DFT results

InAl2As3 (Cc) by r2SCAN → electron effective mass 0.10 electron masses
Mg2VO3 (Immm), neutral vacant vanadium site (Va_V), 48-atom cell, from the pure elements by MS1 (remark: doubtful: it includes the strain energy of another functional's geometry) → formation energy 0.80 eV
MgInAl (I4mm), neutral vacant indium site (VIn), 27-atom cell by LDA → density of states within about 0.4 eV of the Fermi level 0.448 states/eV per atom
AlGa3Se6 (Cm) by HSE06 → mean distance from Ga to its 4 nearest neighbours 2.434 Å, mean distance from Al to its 4 nearest neighbours 2.410 Å
AlCl3 (R-3), sheet, 4 layers by HSE06+D3 → mean distance to the nearest neighbour 2.319 Å, height between the outermost atoms 20.77 Å, mean spacing of the layers 6.042 Å
Hf4RhPd (010) surface (Cmmm), 10.5 Å film by LDA (remark: doubtful: it includes the strain energy of another functional's geometry) → surface energy 2.90 J/m²
GaAlNP (11-20) surface (P3m1), 3.5 Å film by WC → computed band gap 2.46 eV
LiPVO4F (P-1), tin at the phosphorus position (Sn_P), 1 in 4 by HSE06 (remark: doubtful) → computed widest gap near the Fermi level 2.525 eV
Cr2AlC (R3m), (11-20) surface, 5.6 Å film by PBEsol → surface energy 2.93 J/m²
TaW3S4Se4 (Pmm2) by GFN1-xTB (tight binding) → density of states within about 0.4 eV of the Fermi level 0.361 states/eV per atom
Nb3MoAl4 (I4mm) by PBEsol → density of states within about 0.4 eV of the Fermi level 0.699 states/eV per atom, shear modulus (Hill average) 62.25 GPa, Young's modulus (Hill average) 163.3 GPa, highest zone-centre vibration of the computed cell 336.4 cm⁻¹, energy of mixing from MoAl and NbAl in the P4/nmm structure 7.149 meV/atom, Poisson's ratio (Hill average) 0.312
ScZrRuFe (F-43m) by PBEsol (remark: without LO-TO splitting) → highest zone-center phonon 262 cm⁻¹